Simulation summary

We ran B2GP-PLYP-D3(BJ)//ωB97X-D3(BJ) on electron-impact ion-pair formation from gas-phase SiF(OSiH3) yielding SiF⁺ and SiH3O⁻ (remark: not checked against measurements) and found that its thermochemical threshold at 0 K is 9.85 eV.
We ran harmonic transition-state theory on rev-vdW-DF2 on dissociation of adsorbed Co(CO) into Co* and CO* on Co/Si-terminated CoSi(100) (remark: this method missed its lab check on barriers; no saddle, as the path falls straight to the products) and found that its base-10 logarithm of the forward reaction rate constant in s⁻¹ at 200 °C is 7.7, its base-10 logarithm of the forward reaction rate constant in s⁻¹ at 300 °C is 8.4, its base-10 logarithm of the forward reaction rate constant in s⁻¹ at 400 °C is 9.0 and its 300 °C reverse rate constant per site at unit coverages, log10(k/s⁻¹) is 9.2.
We ran rev-vdW-DF2 on r2SCAN+rVV10 geometries on one He atom in amorphous-phase Ga2O3 (remark: not checked against measurements; a learned potential made the glass) and found that its insertion energy at the most favorable site (from the gas phase, negative when bound, median across 5 cells) is 0.16 eV.
When an O atom (neighbours Ga at 1.79 Å (which has 3 O), In at 2.08 Å (6 O), Zn at 2.30 Å (5 O); 3.08 Å from the defect) at an O vacancy (charge +1; the missing O was bonded to 2 In, 1 Ga and 1 Zn; nearest metals Ga at 1.6 Å, Zn at 2.0 Å, In at 2.1 Å, In at 2.5 Å and Zn at 3.3 Å) in amorphous InGaZnO4 generated with a cooling rate of 3 K/ps is calculated with DFT-r2SCAN (remark: a learned potential made the glass; this form is never the stable one in HSE06), the l = 0 component of the spin population in the atom's PAW augmentation sphere is 0.001 electrons and the p-orbital spin population in the atom's PAW sphere is 0.072 electrons.